Calculated properties

a vacant O site near the amorphous HfO₂/monolayer WSe₂ interface (1.5 Å from interface 2 in a-HfO₂, coordinated by 3 Hf) was studied in HSE06+D3(BJ) (remark: one site in one model; shallow levels aren't counted; a nearby site is lower; a lower state of another sort isn't counted; a lower structure may be missing), where its charge state stable throughout the bandgap of single-layer WSe₂ equals 2 e.